First-principles data

GGA-PBEsol predicts that single-layer CuInP2S6 with the CuInP2S6 structure (at +2% biaxial strain, in a form with the mobile ion in the middle plane, moved towards the phosphorus, on the polar form's lattice) (remark: not checked against measurements) has an E_rel (reference: polar phase) of 264.03 meV per 10-atom cell.